crystal & system & functional & remark & result \\
\hline
amorphous HfO$_{2}$ with 6.7×10¹⁴ OH/cm² & reaction [C7H5O2]* + HfCl4 → Cl* + [C7H5O2]HfCl3* at a full inhibitor layer of benzoic acid (bound by PhCOOH + OH* → C7H5O2* + H2O; 5.0 per nm²), 10 Pa gas pressure, 1.19 nm² cell & transition-state theory on HSE06-D3(BJ)//r²SCAN+rVV10 & not checked against measurements; from a constrained structure, not a true saddle; one patch of a glass that a learned potential made; the final products' energy is unknown; with estimated vibrations & common logarithm of the net per-site reaction rate in s⁻¹ at 150 °C, competition from other reactions ignored -38.0; common logarithm of the net per-site reaction rate in s⁻¹ at 250 °C, competition from other reactions ignored -31.0; common logarithm of the net per-site reaction rate in s⁻¹ at 350 °C, competition from other reactions ignored -26.2 \\
W(110) (clean surface) & WF6 adsorbed on a full inhibitor layer of butanethiol (bound by BuSH → C4H9S* + ½ H2; 6.1 per nm²), less one molecule per cell,, 10 Pa gas pressure, 1.48 nm² cell & transition-state theory on optB88-vdW//r²SCAN+rVV10 & not checked against measurements; the inhibitors move aside, over an unknown barrier; the reference layer relaxed to a lower form; with estimated vibrations & log10(θ) at adsorption-desorption equilibrium for the intact molecule, 400 °C, reactions ignored -1.1 \\
bare Ru(10-10) & reaction MoCl5 → MoCl4* + Cl* at a full inhibitor layer of aniline (bound by aniline → C6H6N* + ½ H2; 3.3 per nm²), 0.92 nm² cell, gas at 10 Pa & transition-state theory on rev-vdW-DF2//r²SCAN+rVV10 & not checked against measurements; each molecule is taken to wait as the bound ion; its electronic state is in doubt; r2SCAN+rVV10's magnetism here may be an artefact; the adsorbed precursor is ionized, so this holds only at about one per cell; the inhibitors move aside, over an unknown barrier; the product can fall back, so it assumes a further step that takes 1 s; with estimated vibrations & common logarithm of the net per-site reaction rate in s⁻¹ at 250 °C, competition from other reactions ignored -11.2; common logarithm of the net per-site reaction rate in s⁻¹ at 400 °C, competition from other reactions ignored -10.6; common logarithm of the net per-site reaction rate in s⁻¹ at 550 °C, competition from other reactions ignored -11.3 \\
methylated amorphous SiO2 (a model of SiOCH), with 2.8 Si-CH3 and 1.4 OH per nm², carrying the product of O-H* + Mo(cht)(CO)3 → O-Mo(CO)3(cht·H)* & reaction Mo(CO)3(cht·H)* + H2 → Mo(CO)2(cht·H)(H2)* + CO, 10 Pa gas pressure, 1.45 nm² cell & transition-state theory on optB88-vdW//r²SCAN+rVV10 & not checked against measurements; an unconfirmed saddle; one patch of a glass that a learned potential made; the ligand could probably leave far faster unaided; the precursor's own reaction is doubtful; the slab may have a lower form; with estimated vibrations & common logarithm of the net per-site reaction rate in s⁻¹ at 150 °C, competition from other reactions ignored -8.7; common logarithm of the net per-site reaction rate in s⁻¹ at 250 °C, competition from other reactions ignored -6.7; common logarithm of the net per-site reaction rate in s⁻¹ at 350 °C, competition from other reactions ignored -5.2; common logarithm of the net per-site reaction rate in s⁻¹ at 450 °C, competition from other reactions ignored -4.2 \\
clean TiN (100) facet & reaction [C5H7O2]* + Zr(NMe2)4 → NMe2* + [C5H7O2]Zr(NMe2)3* (Zr(NMe2)4 = tetrakis(dimethylamido)zirconium) at a full inhibitor layer of acetylacetone (enol) (bound by Hacac → C5H7O2* + ½ H2; 3.4 per nm²), less one molecule per cell,, 10 Pa gas pressure, 1.78 nm² cell & transition-state theory on r²SCAN+rVV10 & not checked against measurements; from a constrained structure, not a true saddle; other bonds change too; the top may be a constrained point on the way into the layer; with estimated vibrations & log10 of the rate constant of the reverse reaction in s⁻¹ at 250 °C -0.5 \\
Cu(110) (clean surface) & reaction MoCl5 → MoCl4* + Cl* at a full inhibitor layer of aniline (bound by aniline → C6H6N* + ½ H2; 3.7 per nm²), less one molecule per cell,, 1.08 nm² surface unit cell & r²SCAN+rVV10 & other bonds change too; the inhibitors move aside, over an unknown barrier & reacting Mo-Cl distance at the transition state 3.07 angstrom; reacting Mo-Cu distance at the transition state 3.11 angstrom; reacting Cl-Cu distance at the transition state 2.18 angstrom \\